Relaxed structures from a DFT study of Si on P's site at the In core of the 90° Shockley partial in InP (F-43m)

They can include metastable forms and reference structures, such as a clean host or a free molecule. Learned potentials proposed many of the starting structures, and made any amorphous part.

The defect in the dipole's cell (In288P287Si, charge +2, net moment 1 μB), relaxed in r2SCAN:
576
Lattice="20.4103 -20.5032 0.021 22.9027 20.5032 -0.0398 0 0 16.707" pbc="T T T"
In 23.618 -16.646 0.022
P 16.282 -14.106 0.014
P 23.509 -14.091 0.011
In 18.699 -13.246 0.013
P 11.416 -10.685 0.026
P 28.303 -7.239 -0.003
In 30.705 -6.413 0.019
In 9.008 -6.324 0.02
P 30.786 -3.85 0.005
P 37.706 -3.927 0
P 9.006 -3.739 0.025
In 3.994 -2.982 0.018
In 1.141 0.431 0.016
P 36.881 2.929 -0.005
P 7.922 3.107 -0.01
In 39.297 3.841 -0.023
P 17.386 6.382 -0.005
P 24.587 6.427 -0.01
P 31.873 6.354 0.04
In 34.301 7.235 -0.004
In 19.787 7.251 -0.011
In 27.012 7.277 -0.001
P 12.652 9.815 -0.014
P 19.828 9.808 0
P 27.063 9.841 -0.005
In 15.049 10.642 0.029
In 22.226 10.683 -0.011
In 29.486 10.705 0.01
P 22.192 13.244 -0.014
P 29.489 13.28 -0.009
In 17.403 14.031 -0.005
In 24.598 14.101 -0.018
P 24.484 16.661 -0.032
In 19.654 17.492 -0.028
P 3.583 -0.439 0.091
In 8.201 0.595 0.078
In 31.856 3.776 0.112
P 15.014 13.187 0.086
In 33.192 -3.081 0.288
P 33.94 -0.612 0.904
P 36.013 -0.629 1.745
P 12.787 -3.824 2.007
P 30.041 -0.489 2
P 15.638 -0.421 1.959
P 22.915 -0.427 2.043
In 18.087 0.418 2.021
In 40.872 0.443 2.047
In 25.362 0.453 1.982
In 11.364 0.673 1.985
In 9.049 7.333 2.039
P 17.634 -17.515 2.095
In 20.041 -16.651 2.103
P 19.914 -14.098 2.098
P 27.073 -14.014 2.083
In 15.029 -13.288 2.103
In 22.315 -13.236 2.099
P 15.039 -10.711 2.099
P 22.285 -10.681 2.088
P 29.444 -10.639 2.078
In 31.859 -9.873 2.085
In 10.21 -9.787 2.118
In 17.463 -9.841 2.096
In 24.678 -9.806 2.09
P 17.522 -7.273 2.092
P 24.72 -7.253 2.081
P 31.849 -7.341 2.089
P 10.236 -7.198 2.111
In 12.69 -6.386 2.062
In 19.946 -6.414 2.085
In 27.117 -6.403 2.081
P 20.095 -3.852 2.08
P 5.276 -3.799 2.11
P 27.224 -3.847 2.068
In 36.523 -3.14 2.103
In 15.257 -2.967 2.052
In 22.518 -2.97 2.068
In 29.623 -3.029 2.089
In 7.711 -2.923 2.121
In 4.838 0.448 2.144
P 4.399 2.985 2.085
P 18.437 2.963 2.059
P 25.682 2.998 2.055
P 11.335 3.18 2.103
In 35.542 3.709 2.082
In 20.848 3.846 2.06
In 28.144 3.826 2.068
In 13.768 3.918 2.063
In 6.73 3.958 2.083
P 35.504 6.305 2.072
P 20.977 6.402 2.076
P 28.228 6.393 2.08
P 13.819 6.453 2.076
In 30.665 7.231 2.132
In 16.227 7.257 2.083
In 23.384 7.28 2.076
P 16.241 9.801 2.109
P 23.434 9.84 2.079
P 30.7 9.814 2.098
In 18.635 10.659 2.088
In 25.848 10.702 2.08
P 18.594 13.211 2.091
P 25.833 13.267 2.073
In 20.981 14.084 2.075
In 28.251 14.134 2.077
P 20.857 16.641 2.059
In 23.246 17.508 2.054
P 22.876 20.056 2.058
In 34.233 -6.529 2.221
P 33.026 2.884 2.25
P 7.355 -0.357 2.268
P 34.173 -3.994 2.411
In 32.348 0.417 2.646
P 12.285 -0.472 4.036
In 28.817 0.433 4.033
In 37.098 0.423 3.995
In 11.615 -2.973 4.114
P 19.247 -0.432 4.14
P 26.427 -0.429 4.119
P 39.584 -0.442 4.062
In 14.68 0.43 4.142
In 21.709 0.438 4.129
P 14.903 2.984 4.135
P 22.038 2.985 4.144
In 39.294 3.826 4.135
In 24.468 3.856 4.142
P 10.23 6.573 4.15
P 24.469 16.654 4.145
In 19.654 17.523 4.135
P 21.237 -17.524 4.19
In 23.627 -16.654 4.201
P 16.278 -14.119 4.185
P 23.506 -14.102 4.188
In 18.695 -13.256 4.184
In 25.886 -13.219 4.193
P 11.419 -10.696 4.198
P 18.679 -10.696 4.178
P 25.849 -10.674 4.179
In 13.841 -9.814 4.186
In 21.089 -9.833 4.177
In 28.242 -9.841 4.172
P 21.142 -7.274 4.168
P 28.248 -7.305 4.171
P 13.88 -7.235 4.178
In 30.663 -6.577 4.184
In 16.317 -6.387 4.173
In 23.544 -6.396 4.167
In 9.031 -6.276 4.201
P 30.643 -4.056 4.162
P 37.717 -3.902 4.203
P 16.436 -3.813 4.17
P 23.683 -3.84 4.155
P 9.059 -3.662 4.214
In 3.972 -2.991 4.188
In 18.897 -2.98 4.161
In 26.087 -2.975 4.153
P 3.606 -0.44 4.192
In 1.177 0.432 4.16
P 29.341 2.951 4.179
P 36.852 2.964 4.151
P 7.844 3.133 4.183
In 17.3 3.846 4.152
In 10.188 4.062 4.205
P 31.869 6.346 4.244
P 17.394 6.396 4.172
P 24.592 6.418 4.157
In 34.303 7.219 4.167
In 12.648 7.314 4.161
In 19.795 7.256 4.165
In 27.017 7.276 4.163
P 12.643 9.847 4.169
P 19.828 9.809 4.173
P 27.071 9.845 4.164
In 15.055 10.625 4.205
In 22.226 10.682 4.168
In 29.495 10.719 4.178
P 22.189 13.239 4.163
P 29.509 13.303 4.164
In 17.405 14.046 4.185
In 24.592 14.096 4.158
In 31.84 3.767 4.333
P 15.035 13.161 4.261
In 32.93 -3.116 4.489
In 8.36 0.633 4.456
P 32.249 -0.628 5.126
In 10.832 0.651 5.765
P 30.167 -0.622 5.943
P 36.133 -0.503 6.14
P 17.535 -7.265 6.248
P 20.104 -3.85 6.237
In 29.585 -3.115 6.235
In 22.525 -2.97 6.243
P 22.894 -0.425 6.219
In 40.843 0.425 6.152
In 25.316 0.467 6.224
P 18.456 2.973 6.243
P 25.658 3.008 6.24
P 11.405 3.098 6.204
In 20.871 3.846 6.239
In 13.789 3.913 6.209
In 28.106 3.854 6.237
P 13.827 6.451 6.237
In 23.392 7.27 6.247
P 25.81 13.241 6.247
In 20.985 14.096 6.248
In 28.224 14.095 6.248
P 20.854 16.655 6.227
In 23.244 17.52 6.231
P 22.885 20.072 6.201
P 17.608 -17.529 6.266
In 20.022 -16.667 6.275
P 19.903 -14.111 6.274
P 27.07 -14.04 6.294
In 15.074 -13.248 6.276
In 22.305 -13.248 6.276
P 15.061 -10.684 6.268
P 22.277 -10.691 6.267
P 29.441 -10.629 6.271
In 31.855 -9.857 6.285
In 10.214 -9.792 6.286
In 17.481 -9.829 6.263
In 24.669 -9.813 6.265
P 24.707 -7.262 6.259
P 31.85 -7.321 6.295
P 10.233 -7.201 6.287
In 19.956 -6.409 6.252
In 27.106 -6.428 6.261
In 12.676 -6.348 6.273
P 5.215 -3.85 6.276
P 27.189 -3.878 6.254
P 12.745 -3.756 6.285
In 15.244 -2.96 6.281
In 36.518 -3.049 6.276
In 7.622 -2.946 6.282
P 15.639 -0.407 6.339
In 4.656 0.435 6.337
In 18.113 0.429 6.265
P 4.373 2.986 6.282
In 35.637 3.833 6.282
In 6.724 3.919 6.297
P 20.984 6.403 6.251
P 28.216 6.413 6.259
P 35.554 6.392 6.257
In 9.037 7.342 6.253
In 16.23 7.266 6.262
In 30.652 7.256 6.307
P 16.244 9.808 6.294
P 23.43 9.828 6.254
P 30.695 9.831 6.273
In 18.64 10.656 6.262
In 25.843 10.68 6.253
P 18.604 13.205 6.264
In 34.244 -6.52 6.364
P 7.038 -0.442 6.373
P 33.213 2.937 6.432
P 34.198 -3.978 6.483
In 33.849 0.463 6.821
P 10.658 -0.441 8.106
P 26.611 -0.416 8.242
In 29.108 0.443 8.183
In 37.376 0.397 8.173
P 13.901 -7.258 8.335
P 21.142 -7.264 8.345
In 16.339 -6.421 8.341
In 23.546 -6.387 8.346
P 16.485 -3.86 8.327
P 23.693 -3.826 8.334
In 11.3 -2.955 8.285
In 18.93 -3.001 8.333
In 26.098 -2.945 8.334
P 19.333 -0.459 8.309
P 39.77 -0.455 8.289
In 21.745 0.444 8.31
P 36.881 2.927 8.349
P 7.929 2.999 8.347
P 22.048 2.991 8.33
P 29.372 2.982 8.306
P 14.938 3.136 8.333
In 39.298 3.835 8.331
In 17.358 3.896 8.335
In 24.471 3.87 8.332
In 10.266 3.953 8.299
P 24.586 6.424 8.342
P 10.242 6.486 8.316
In 34.301 7.234 8.349
In 12.647 7.281 8.327
In 19.82 7.281 8.342
P 12.649 9.815 8.339
P 27.051 9.828 8.348
In 22.235 10.693 8.343
P 22.19 13.25 8.339
P 29.449 13.245 8.345
In 17.403 14.032 8.349
In 24.595 14.101 8.336
P 24.47 16.658 8.323
In 19.657 17.493 8.326
P 21.216 -17.526 8.369
In 23.601 -16.65 8.382
P 16.285 -14.113 8.367
P 23.503 -14.093 8.368
In 18.701 -13.25 8.365
In 25.875 -13.178 8.363
P 11.415 -10.685 8.38
P 18.68 -10.689 8.354
P 25.867 -10.633 8.355
In 13.844 -9.831 8.357
In 21.089 -9.826 8.355
In 28.262 -9.777 8.353
P 28.301 -7.23 8.353
In 8.961 -6.382 8.376
In 30.707 -6.413 8.372
P 37.708 -3.925 8.354
P 8.872 -3.814 8.382
P 30.787 -3.85 8.358
In 3.976 -2.985 8.374
P 3.56 -0.444 8.448
In 1.128 0.426 8.371
In 8.22 0.436 8.445
P 17.42 6.437 8.35
P 31.873 6.354 8.393
In 27.01 7.266 8.351
P 19.837 9.83 8.353
In 15.047 10.643 8.382
In 29.472 10.678 8.364
P 15.014 13.187 8.439
In 14.622 0.627 8.454
In 31.855 3.776 8.464
In 33.194 -3.081 8.641
P 33.941 -0.612 9.258
In 11.925 0.647 9.982
P 36.015 -0.629 10.099
P 12.754 -3.759 10.301
In 25.369 0.455 10.334
P 27.073 -14.043 10.43
P 15.044 -10.718 10.443
P 22.284 -10.68 10.443
P 29.441 -10.639 10.43
In 31.856 -9.874 10.439
In 17.467 -9.848 10.444
In 24.676 -9.801 10.443
P 17.529 -7.28 10.436
P 31.848 -7.341 10.443
P 24.718 -7.248 10.435
In 19.951 -6.416 10.434
In 27.116 -6.397 10.437
In 12.677 -6.346 10.392
P 20.106 -3.853 10.427
P 27.223 -3.842 10.423
In 15.265 -2.983 10.39
In 22.526 -2.966 10.419
In 29.623 -3.028 10.442
P 15.827 -0.462 10.413
P 30.037 -0.487 10.352
P 22.924 -0.422 10.391
In 18.233 0.434 10.406
In 40.875 0.44 10.407
P 4.389 2.978 10.438
P 18.476 2.983 10.423
P 25.684 3.001 10.411
P 11.407 3.102 10.393
In 35.542 3.707 10.435
In 28.146 3.827 10.423
In 6.736 3.918 10.401
In 20.881 3.858 10.423
In 13.781 3.978 10.434
P 35.503 6.303 10.425
P 20.991 6.412 10.431
P 28.229 6.393 10.435
P 13.833 6.5 10.434
In 9.039 7.333 10.386
In 16.245 7.279 10.443
In 23.395 7.284 10.433
P 23.435 9.842 10.434
In 18.641 10.67 10.444
In 25.847 10.697 10.436
P 18.596 13.22 10.447
P 25.821 13.26 10.429
In 20.984 14.089 10.432
In 28.238 14.121 10.437
P 20.858 16.644 10.417
In 23.247 17.51 10.414
P 22.881 20.058 10.426
P 17.631 -17.518 10.452
In 20.037 -16.653 10.462
P 19.912 -14.1 10.454
In 15.03 -13.295 10.453
In 22.312 -13.237 10.455
In 10.213 -9.786 10.473
P 10.234 -7.196 10.461
P 5.243 -3.818 10.47
In 36.524 -3.141 10.457
In 7.663 -2.926 10.51
In 4.807 0.438 10.509
In 30.667 7.231 10.487
P 16.248 9.819 10.465
P 30.701 9.813 10.453
In 34.233 -6.529 10.575
P 7.272 -0.379 10.647
P 33.024 2.884 10.603
P 34.173 -3.994 10.765
In 32.346 0.417 10.998
P 12.347 -0.445 12.24
In 37.097 0.423 12.35
P 39.583 -0.441 12.42
In 28.816 0.434 12.388
P 21.238 -17.524 12.548
P 16.277 -14.119 12.538
P 23.506 -14.103 12.542
In 18.694 -13.256 12.539
In 25.887 -13.221 12.529
P 18.678 -10.696 12.532
P 25.849 -10.675 12.528
In 13.841 -9.816 12.521
In 21.087 -9.832 12.53
In 28.242 -9.841 12.525
P 21.14 -7.273 12.522
P 28.247 -7.304 12.525
P 13.882 -7.237 12.49
In 30.662 -6.577 12.538
In 16.324 -6.404 12.516
In 23.542 -6.393 12.521
P 30.642 -4.056 12.515
P 16.453 -3.836 12.5
P 23.682 -3.837 12.511
In 18.91 -2.987 12.506
In 26.086 -2.971 12.51
In 11.65 -2.934 12.462
P 19.314 -0.443 12.533
P 26.424 -0.425 12.477
In 1.181 0.432 12.534
In 14.724 0.416 12.519
In 21.757 0.44 12.501
P 14.911 2.982 12.483
P 22.049 2.99 12.512
P 29.34 2.952 12.535
P 36.851 2.964 12.505
P 7.864 3.112 12.507
In 17.302 3.846 12.508
In 39.293 3.826 12.491
In 24.476 3.861 12.503
In 10.217 4.021 12.483
P 17.402 6.398 12.527
P 24.597 6.422 12.516
P 10.24 6.543 12.471
In 34.303 7.219 12.52
In 12.645 7.324 12.519
In 19.8 7.259 12.52
In 27.021 7.28 12.519
P 19.831 9.812 12.527
P 27.075 9.85 12.52
P 12.641 9.855 12.525
In 22.228 10.684 12.523
In 29.499 10.724 12.532
P 22.19 13.241 12.519
P 29.517 13.309 12.518
In 17.405 14.048 12.542
In 24.594 14.097 12.517
P 24.471 16.655 12.506
In 19.653 17.524 12.492
In 23.628 -16.655 12.551
P 11.419 -10.697 12.553
In 9.04 -6.263 12.554
P 37.717 -3.901 12.559
P 9.082 -3.648 12.562
In 3.974 -2.99 12.556
P 3.61 -0.439 12.581
P 31.869 6.346 12.6
In 15.056 10.627 12.562
P 15.035 13.163 12.617
In 31.84 3.768 12.688
In 32.929 -3.116 12.842
In 8.404 0.61 12.757
P 32.247 -0.628 13.479
In 10.887 0.647 14.025
P 30.166 -0.623 14.298
P 36.13 -0.503 14.493
In 40.84 0.428 14.51
P 11.396 3.118 14.516
P 17.61 -17.525 14.623
In 20.024 -16.664 14.631
P 19.903 -14.108 14.63
P 27.077 -14.024 14.632
In 15.072 -13.244 14.627
In 22.305 -13.246 14.628
P 15.056 -10.679 14.613
P 22.276 -10.689 14.622
P 29.447 -10.641 14.616
In 31.855 -9.854 14.642
In 10.214 -9.787 14.641
In 17.478 -9.828 14.617
In 24.669 -9.814 14.614
P 17.53 -7.266 14.604
P 24.705 -7.263 14.612
P 10.243 -7.198 14.635
In 12.695 -6.378 14.599
In 19.952 -6.411 14.607
In 27.105 -6.43 14.615
P 20.101 -3.852 14.595
P 27.187 -3.879 14.609
P 5.257 -3.829 14.634
P 12.789 -3.813 14.593
In 29.583 -3.116 14.589
In 15.262 -2.992 14.607
In 22.522 -2.972 14.601
In 36.517 -3.049 14.63
P 22.905 -0.428 14.6
In 18.122 0.422 14.628
In 25.323 0.467 14.591
P 4.392 2.988 14.63
P 18.44 2.967 14.604
P 25.662 3.009 14.601
In 20.855 3.844 14.601
In 35.636 3.834 14.635
In 6.734 3.943 14.596
In 13.782 3.91 14.559
In 28.108 3.857 14.595
P 13.83 6.449 14.586
P 20.98 6.4 14.608
P 28.218 6.416 14.616
P 35.554 6.393 14.611
In 9.056 7.325 14.58
In 16.23 7.262 14.616
In 23.389 7.272 14.604
P 16.245 9.805 14.648
P 23.434 9.831 14.609
P 30.697 9.835 14.628
In 18.641 10.654 14.617
In 25.848 10.689 14.609
P 18.605 13.203 14.619
P 25.825 13.252 14.602
In 20.985 14.096 14.604
In 28.242 14.112 14.605
P 20.855 16.654 14.584
In 23.244 17.521 14.59
P 22.88 20.071 14.565
P 31.849 -7.319 14.65
In 34.243 -6.519 14.719
In 7.684 -2.945 14.657
P 7.126 -0.424 14.747
P 15.675 -0.447 14.683
In 4.707 0.44 14.703
In 30.652 7.26 14.663
P 34.197 -3.977 14.838
P 33.213 2.937 14.786
In 33.846 0.463 15.175
Si 11.607 -0.342 16.37
In 29.111 0.442 16.54
In 37.372 0.399 16.526
P 39.763 -0.456 16.642
P 26.616 -0.42 16.604
In 14.266 0.472 16.633
In 10.293 3.975 16.628
P 21.231 -17.522 16.721
In 25.88 -13.175 16.708
P 18.675 -10.684 16.712
P 25.87 -10.631 16.705
In 13.847 -9.834 16.71
In 21.087 -9.824 16.709
In 28.269 -9.787 16.7
P 13.901 -7.266 16.688
P 21.137 -7.264 16.701
In 16.335 -6.418 16.7
In 23.543 -6.391 16.701
P 16.476 -3.86 16.69
P 23.69 -3.831 16.691
In 18.919 -3.005 16.689
In 11.5 -2.906 16.66
In 26.096 -2.948 16.69
P 19.31 -0.463 16.687
In 21.724 0.441 16.679
P 14.843 2.988 16.671
P 22.04 2.988 16.687
P 29.374 2.981 16.661
In 17.26 3.826 16.688
In 24.464 3.872 16.688
P 10.25 6.503 16.665
In 12.659 7.282 16.679
